Computed values

Q: What does DFT-HSE06 give for C49-TiSi$_2$?
A: The theoretical band gap E$_g$ is 0.00 eV.
Measurements on TiSi2 (Cmcm) find a band gap of 0 eV (C49, metallic, no gap).